Computed values

## wurtzite manganous sulfide
WC results
remark: not the ground state
density of states within about 0.2 eV of the Fermi energy: 0.517 states/eV per atom
Fermi-surface average of vF: 1.872 10⁵ m/s
spin polarization P close to the Fermi level: -46.93 %

## Bi6S2Te7 (C2/m)
r²SCAN+D3(BJ) results
electron band mass: 0.18 mₑ

## AlNb15 (Pm-3m)
MACE-MPA-0 (machine-learned potential) results
bulk modulus B: 164 GPa

## CoRhSiTi (Cmmm), 10 GPa
DFT-PBEsol results
V/N: 12 Å3/atom

## AgAuSrO2 (C2/c)
SCAN+rVV10 results
orientationally averaged effective hole mass (harmonic average): 0.482 mₑ

## C2H3N5O2 (P212121)
r²SCAN+D3(BJ) results
remark: doubtful
orientationally averaged effective hole mass (harmonic average): 5.578 mₑ

## CoMnTi6 (I4/mmm), 3 GPa
DFT-PBEsol results
density of states within about 0.2 eV of the Fermi energy: 1.149 states/eV per atom

## Au3Co3Sn2 (P-4m2)
DFT-HSE06 results
total magnetic moment per atom: 0.6 μB per atom

## Au2BaSnSr (Cm)
DFT-PBEsol results
ΔEf: -0.7 eV/atom

## Fe3Ir (P4/mmm)
PET-OMat-S (machine-learned potential) results
elastic stiffness constant C44: 117.6 GPa
Voigt-Reuss-Hill Poisson ratio ν_VRH: 0.295
longitudinal wave speed cL in a polycrystal: 5.031 km s⁻¹
polycrystalline transverse sound velocity: 2.714 km s⁻¹
θD from the mean sound velocity: 385.5 K

## LaFeCo (Imma), on the lattice of ScFeCo
GAM results
total magnetic moment per atom: 0.9 μB per atom

## C7H4I2Se (P21/m)
PET-MAD-S 1.6+D3(BJ) (machine-learned potential) results
bulk modulus B: 10 GPa